First-principles data

According to PBE in a virtual crystal, W-6Os (ε_glide = −1%, ε_normal = +1%) (remark: counted from the easy core) has an energy of the hard-core configuration of 127 meV per b.